Simulation summary

Formula, Space group, System, Method, Remark, Result
YPd8Ga4, No. 12, "substitutional indium on the gallium site (In_Ga), 1 of 8 replaced", r2SCAN+rVV10, doubtful: it includes the strain energy of another functional's geometry, substitution energy 0.7 eV
ZrTi3V2Si6, No. 6, -, LDA, -, density of states within about 0.4 eV of the Fermi level 0.668 states/eV per atom
Zr4FeGa, P4/mcc, -, HSE06, -, density of states within about 0.4 eV of the Fermi level 0.785 states/eV per atom
HfZrBi, No. 107, "neutral zirconium-on-bismuth antisite (Zr_Bi), 27-site supercell", r2SCAN, -, mean outward shift of the defect site's first shell of neighbours 0.031 Å; largest shift of a host atom 0.125 Å
SrCaNI, No. 187, "substitutional sulfur on the iodine site (S_I) (next to 6 Ca), 1 of 8 replaced", r2SCAN, -, net spin moment of the cell 1 μB; largest spin moment on one atom 0.355 μB
Au3Ag2In, No. 59, -, WC, doubtful: it includes the strain energy of another functional's geometry, formation energy -0.1 eV/atom
TaPt, Cmcm, "(010) surface, 10.4 Å film", r2SCAN, -, density of states within about 0.2 eV of the Fermi level 0.847 states/eV per atom
Y4InSe2S, No. 139, -, HSE06, -, bulk modulus 74 GPa
YSc4Ir5, No. 123, "substitutional magnesium on the scandium site (Mg_Sc) (8-fold site), 1 of 16 replaced", r2SCAN+SOC, doubtful: it includes the strain energy of another functional's geometry, substitution energy 1.3 eV
IrSiTe (001) surface, No. 14, t_film = 14.5 Å, HSE06, doubtful: it includes the strain energy of another functional's geometry, surface energy 1.2 J/m2
Mn3Fe4Co, No. 25, -, LDA, -, net magnetic moment 0.0 μB/atom
Sn2NiF6 (10-10) surface, No. 147, t_film = 20.3 Å, HSE06, -, net magnetic moment 0.2 μB/atom
TaRh, P4/nmm, "neutral Ta vacancy, 32-atom cell, Rh-rich", MACE-MPA-0 (machine-learned potential), -, formation energy 2.2 eV
C15 TaV2, -, "substitutional titanium on the vanadium site (Ti_V), 1 of 16 replaced", PBEsol, -, density of states within about 0.4 eV of the Fermi level 1.323 states/eV per atom
Nb3WMo6, P21/m, "(010) surface, 9.0 Å film", PBEsol, -, work function 4.5 eV
InAl2NP2 (100) surface, No. 119, t_film = 3.7 Å, HISS, -, electron affinity 3.4 eV
Ag2GeS2Se, Cmc21, -, HSE12s, -, calculated band gap 1.7 eV
LiCe2O3H, Immm, "(100) surface, 5.2 Å film", SevenNet-0 (machine-learned potential), -, surface energy 1.2 J/m2
Ti2InN, No. 194, "substitutional niobium on the titanium site (Nb_Ti), 1 of 16 replaced", PBEsol, -, substitution energy 0.9 eV
Fe6CoPt, No. 139, "substitutional gold on the platinum site (Au_Pt), 1 of 4 replaced", r2SCAN, -, density of states within about 0.4 eV of the Fermi level 0.493 states/eV per atom; spin polarisation near the Fermi level -47.38 %; net spin moment of the cell 77.15 μB; largest spin moment on one atom 3.035 μB
MgPbSnS3 (11-20) surface, No. 156, t_film = 4.0 Å, HSE06, -, calculated band gap 3.1 eV
LaYBi, No. 129, "neutral lanthanum monovacancy (V_La), 24-site supercell", r2SCAN+D3(BJ), -, density of states within about 0.4 eV of the Fermi level 0.961 states/eV per atom
MgCdSe2 (010) surface, No. 8, t_film = 8.5 Å, HSE06, -, electron affinity 3.7 eV
RhPd (0001) surface, No. 164, t_film = 8.9 Å, r2SCAN+SOC, -, density of states within about 0.2 eV of the Fermi level 1.586 states/eV per atom